Computed values

Crystal  Symmetry  System  Method  Strain energy Es [meV/atom]  Axial stress under uniaxial loading (tensile positive) [GPa]
Cd₃Hg₂SSe₄  R3m  [0001] axis strained uniaxially by +1%  DFT (PBEsol)  0.469  0.590